| Formula | Space group | Theory | Remark | Energy relative to the composition-weighted average of PdAl and PdMg in their Pm-3m forms [meV/atom] |
|---|---|---|---|---|
| Pd2MgAl | No. 123 | optB88-vdW | doubtful: it includes the strain energy of another functional's geometry | -26.25 |